First-principles data

crystal  space group  case  functional  remark  result
Ag1 Ti4  I4/mmm, no. 139  +1.5% [100]/[001] shear strain  r2SCAN+rVV10  -  near-Fermi-level density of states (DOS, window half-width ≈ 0.2 eV) 1.199 states/eV per atom; strain energy per atom 0.843 meV per atom; τ 1.087 GPa
Cr2Mn3Al  P4/mmm  +3% biaxial strain in the (001) plane  LDA  -  near-Fermi-level density of states (DOS, window half-width ≈ 0.2 eV) 0.792 states/eV per atom; strain energy per atom 31.05 meV per atom; average of the two in-plane principal stresses (tension taken as positive) 14.88 GPa
Ni6 W1 Zn1  P4/mmm, no. 123  under biaxial strain of +2% in the (001) plane  TM  -  near-Fermi-level density of states (DOS, window half-width ≈ 0.2 eV) 0.341 states/eV per atom; strain energy per atom 8.238 meV per atom; average of the two in-plane principal stresses (tension taken as positive) 5.373 GPa
Ga2 Mg1 Zr1  P4/mmm, no. 123  -  TASK  -  near-Fermi-level density of states (DOS, window half-width ≈ 0.2 eV) 0.263 states/eV per atom; mean magnitude of the group velocity on the Fermi surface 8.026 10⁵ m/s
Ba1 Cd1 Ga1 Pd1  R3m, no. 160  ε = +2% along [0001], all other strain components zero  vdW-DF3-opt2  -  near-Fermi-level density of states (DOS, window half-width ≈ 0.2 eV) 0.654 states/eV per atom; mean magnitude of the group velocity on the Fermi surface 4.609 10⁵ m/s
In1 O2 Sc1  R-3m, no. 166  -  r2SCAN  -  near-Fermi-level density of states (DOS, window half-width ≈ 0.2 eV) 0.236 states/eV per atom; mean magnitude of the group velocity on the Fermi surface 3.750 10⁵ m/s
Al3 Cd2 Sr1  P6/mmm, no. 191  -  MS2  -  near-Fermi-level density of states (DOS, window half-width ≈ 0.2 eV) 0.430 states/eV per atom
Mo3 Pd1  Pm-3n, no. 223  -  rSCAN  -  near-Fermi-level density of states (DOS, window half-width ≈ 0.2 eV) 0.965 states/eV per atom
Ge1 Si1 Ta1  C2/m, no. 12  -  SCAN  -  near-Fermi-level density of states (DOS, window half-width ≈ 0.2 eV) 0.264 states/eV per atom
Ti3RhZn2  P4mm  -  LDA  -  near-Fermi-level density of states (DOS, window half-width ≈ 0.2 eV) 0.721 states/eV per atom
tetragonal perovskite SrNbO3  I4/mcm, no. 140  -  PBEsol  -  near-Fermi-level density of states (DOS, window half-width ≈ 0.2 eV) 0.262 states/eV per atom
N1 S3 Sc4  Cmmm, no. 65  -  TM  -  near-Fermi-level density of states (DOS, window half-width ≈ 0.2 eV) 0.365 states/eV per atom
S3 Sb2 Y4  P-3m1, no. 164  -  r2SCAN+D3(BJ)  -  near-Fermi-level density of states (DOS, window half-width ≈ 0.2 eV) 0.099 states/eV per atom
Pt2 Sn1 Sr2  Immm, no. 71  -  SCAN  -  near-Fermi-level density of states (DOS, window half-width ≈ 0.2 eV) 0.480 states/eV per atom
Cr7 Mn1  I4/mmm, no. 139  -  r2SCAN+rVV10  doubtful  near-Fermi-level density of states (DOS, window half-width ≈ 0.2 eV) 0.373 states/eV per atom; near-EF spin polarization 61.25 %; maximum atom-resolved spin moment 3.416 Bohr magnetons
Ag1 Cu5 Si1  P4/mmm, no. 123  -  MS-PBEl  -  near-Fermi-level density of states (DOS, window half-width ≈ 0.2 eV) 0.314 states/eV per atom
Hg3 S4 Sb1  P-43m, no. 215  -  r2SCAN  -  near-Fermi-level density of states (DOS, window half-width ≈ 0.2 eV) 0.618 states/eV per atom
Cd1 La1 Mg4  P4/mmm, no. 123  -  AM05+SOC  -  near-Fermi-level density of states (DOS, window half-width ≈ 0.2 eV) 0.529 states/eV per atom
Pt1 Te1  Cmcm, no. 63  -  LDA  -  near-Fermi-level density of states (DOS, window half-width ≈ 0.2 eV) 0.444 states/eV per atom; mean magnitude of the group velocity on the Fermi surface 7.588 10⁵ m/s
B1 Pt1  P-3m1, no. 164  -  HSE06  -  near-Fermi-level density of states (DOS, window half-width ≈ 0.2 eV) 0.075 states/eV per atom
Co3 Rh1  Pm-3m, no. 221  -  PBEsol  -  near-Fermi-level density of states (DOS, window half-width ≈ 0.2 eV) 1.373 states/eV per atom; mean magnitude of the group velocity on the Fermi surface 3.045 10⁵ m/s; near-EF spin polarization -39.01 %; polycrystalline shear modulus in the Voigt-Reuss-Hill approximation 111.6 GPa; aggregate Young's modulus Y (VRH) 287.4 GPa; elastic stiffness constant C11 310.4 GPa
Ag1 Bi3 Se6  P-1, no. 2  -  HSE03  -  near-Fermi-level density of states (DOS, window half-width ≈ 0.2 eV) 0.215 states/eV per atom
Ge1 Pd1  P2_13, no. 198  under 5 GPa pressure  LDA  -  near-Fermi-level density of states (DOS, window half-width ≈ 0.2 eV) 0.324 states/eV per atom
Nb1 Zn2  P6/mmm, no. 191  -  AM05+SOC  -  near-Fermi-level density of states (DOS, window half-width ≈ 0.2 eV) 0.376 states/eV per atom; mean magnitude of the group velocity on the Fermi surface 3.720 10⁵ m/s
Ag1 Pt1 Sc1 Zn1  F-43m, no. 216  cell parameters taken from ScRhPtZn  MS1  -  near-Fermi-level density of states (DOS, window half-width ≈ 0.2 eV) 0.422 states/eV per atom; mean magnitude of the group velocity on the Fermi surface 7.229 10⁵ m/s
Pt2 S1 Se5 Ta1  P3m1, no. 156  -  HSE06+D3(BJ)  -  near-Fermi-level density of states (DOS, window half-width ≈ 0.2 eV) 0.221 states/eV per atom
Al2 Cu1 Ru1  Cmmm, no. 65  -  LDA  -  near-Fermi-level density of states (DOS, window half-width ≈ 0.2 eV) 0.358 states/eV per atom
Fe1 Nb1 W1  Imma, no. 74  -  PBEsol  -  near-Fermi-level density of states (DOS, window half-width ≈ 0.2 eV) 1.239 states/eV per atom; near-EF spin polarization -7.82 %; polycrystalline shear modulus in the Voigt-Reuss-Hill approximation 67.22 GPa; aggregate Young's modulus Y (VRH) 183.2 GPa; maximum atom-resolved spin moment 0.906 Bohr magnetons; polycrystalline Poisson's ratio ν (Hill average) 0.363
Ca1 Co2 Si2  I4/mmm, no. 139  under biaxial strain of +2.4% in the (001) plane  HSE06  -  near-Fermi-level density of states (DOS, window half-width ≈ 0.2 eV) 0.227 states/eV per atom; strain energy per atom 14.62 meV per atom; average of the two in-plane principal stresses (tension taken as positive) 6.445 GPa
Al1 Ru2 Sc3  P4/mmm, no. 123  -  r2SCAN  -  near-Fermi-level density of states (DOS, window half-width ≈ 0.2 eV) 0.468 states/eV per atom; orientationally averaged unscreened plasma frequency 5.026 eV; in-plane Drude plasma frequency 5.506 eV; intraband plasma energy for polarisation parallel to the c axis 3.893 eV; direction-averaged ρλ 12.16 10⁻¹⁶ Ω m²; basal-plane ρλ 10.24 10⁻¹⁶ Ω m²
In1 Pt1 Zn1  F-43m, no. 216  -  HSE06  -  near-Fermi-level density of states (DOS, window half-width ≈ 0.2 eV) 0.353 states/eV per atom; mean magnitude of the group velocity on the Fermi surface 11.78 10⁵ m/s; polycrystalline shear modulus in the Voigt-Reuss-Hill approximation 17.36 GPa; aggregate Young's modulus Y (VRH) 49.34 GPa; elastic stiffness constant C11 124.9 GPa; elastic stiffness constant C12 93.16 GPa
Ti4 Zn1  I4/mmm, no. 139  (100) plane strained biaxially by +2.4%, remaining dimensions unchanged  r2SCAN  -  near-Fermi-level density of states (DOS, window half-width ≈ 0.2 eV) 1.224 states/eV per atom; strain energy per atom 15.46 meV per atom; average of the two in-plane principal stresses (tension taken as positive) 5.954 GPa